With DFT-HSE06, we obtain for Ga interstitial migration in indium phosphide (q = +3) a 3D migration energy barrier E_m of 1.45 eV.
With r2SCAN with HSE06 band edges, we obtain for a K-for-Ba substitution in BaAg2PdF6 in C2/m (in the growth that favours it most) a formation energy at the VBM for charge state 0 of 0.26 eV and a formation energy at the VBM for charge state -1 of 1.46 eV.
Calculations on an ordered CuAlSe0.5S1.5(110) slab in C2 (terminated by Cu over S, from the bulk band edges) with DFT-r2SCAN yield a conduction band minimum below the vacuum level of 3.37 eV.
Calculations on an Al-for-Zn substitution in zinc telluride (in the growth that favours it most) with r2SCAN+rVV10 with HSE06 band edges yield a formation energy at the VBM for charge state +1 of -0.84 eV and a formation energy at the VBM for charge state -1 of 3.56 eV.
With r2SCAN with HSE06 band edges, we obtain for Be on B's site in La3BO3N2 in Pnma (in the growth that favours it most) a formation energy at the VBM for charge state 0 of 1.92 eV and a formation energy at the VBM for charge state -1 of 2.60 eV.
With DFT-r2SCAN, we obtain for a dilute O-for-N substitution in TiTaN2 in P4/mmm a ΔH_sol at saturation of 0.38 eV and a volume change of 1.5 Å³ per solute atom.
Calculations on a magnesium thiogallate(110) slab in C2/c (terminated by S (out of GaS) over Ga (out of GaS), S (out of GaS), Ga (out of GaS) and S) with DFT-r2SCAN yield a mean in-plane tensile surface stress of 0.4 N/m.
Calculations on Pb interstitial migration in B1 lead sulfide (ion charge: 2, path: the easiest) with r2SCAN+rVV10 on a learned potential's paths yield a migration barrier of 0.84 eV.
Calculations on a F-for-Se substitution in thorium oxyselenide in P4/nmm with r2SCAN with HSE06 band edges yield a (+/0) donor level above the valence band of 1.60 eV and a (+/0) donor level below the conduction band of 0.01 eV.
With r2SCAN with HSE06 band edges, we obtain for a native Nb interstitial in Ca4Nb2O9 in P2_1/c (remark: further charges may be stable) a number of unpaired electrons (q = +5) of 0.00, a number of unpaired electrons (q = +4) of 1, a number of unpaired electrons (q = +3) of 0.00 and a number of unpaired electrons (q = +1) of 0.00.
With DFT-r2SCAN, we obtain for an Y3ZrO6(01-12) slab in R-3 (terminated by YO2 over Y, from the bulk band edges) a conduction band minimum below the vacuum level of 3.19 eV.
With DFT-HSE06, we obtain for Y on Ca's site next to Y on Ca's site in CaF2 in Fm-3m a net spin moment at charge +2 of 0 Bohr magnetons.
Calculations on interstitial F in BaHfF6 in Cmme with r2SCAN with HSE06 band edges yield a FWHM at 300 K of the luminescence from electron capture by a centre of charge 0 of 0.99 eV.
Calculations on an ordered Ga0.5Al0.5Sb(110) slab in I-42d (terminated by GaAlSb2 over GaAlSb2) with r2SCAN+rVV10 yield a γ_surf of 0.73 J/m2.
With DFT-HSE06, we obtain for a pair made of a P-for-Si substitution and a N-for-O substitution in hafnium silicate in I4_1/amd (remark: N_O–P_Si(+5) may not be converged) a binding energy (N_O^{4+} + P_Si^{+} ⇌ (N_O-P_Si)^{5+}, positive if bound) of -0.74 eV.
With DFT-r2SCAN, we obtain for a ScGa2(001) slab in Cmmm (terminated by Sc2Ga over 3 Ga and, on the other side, terminated by 3 Ga over Sc2Ga) an average surface energy of the two slab faces of 1.50 J/m2 and an azimuthally averaged mean surface stress (tensile > 0) of 0.6 N/m.